DFT results

ωB97X-D3(BJ) gives gaseous ReBr (name: rhenium monobromide) (remark: a ground state's spin is unsure) a Re-Br distance of 2.489 Å.